PBEsol on HSE06 geometries predicts that Hf on Si's site next to S on O's site in α-quartz SiO2 [P3221] (charge -1, spin 1/2, about C1 symmetry, nucleus: S with 1 Si at 2.06 Å and 1 Hf at 2.42 Å, part of the defect, 2.42 Å from the atom with the most spin) (remark: this charge is never the stable one; the isotropic part lacks core polarization) has an isotropic ³³S hyperfine constant of 17.2 MHz and an anisotropic ³³S hyperfine parameter b (A∥ = a + 2b) of 12.5 MHz.